According to r2SCAN+rVV10, TaSe2 in #166 has a density of states within about 0.4 eV of the Fermi level of 0.468 states/eV per atom.
At the DFT-PBEsol level, CuIrAl4 in #59 ((2,2) superlattice) shows a density of states within about 0.4 eV of the Fermi level of 0.406 states/eV per atom.
According to WC, TaTiCo2Pt2Al2 in #25 ((1,1) superlattice) has a density of states within about 0.4 eV of the Fermi level of 0.771 states/eV per atom.
According to DFT-PBEsol, ordered Ta2.5Nb2.5Ru in #13 ((2,2) superlattice) has a density of states within about 0.4 eV of the Fermi level of 0.719 states/eV per atom.